Simulation summary

r2SCAN run on a Si vacancy near the interface of SiO2 on 4H-SiC(1-100), 1.9 Å into the 4H-SiC from interface 1, at a site bonded to 4 C (remark: one site in one model; the defect moves or rebonds away from this site; its rebonding leaves an atom further out short of a bond; a broken-symmetry spin state; the same calculation in HSE06 missed its lab check) finished: transition level above valence band of 4H-SiC (+1/0) = 1.40 eV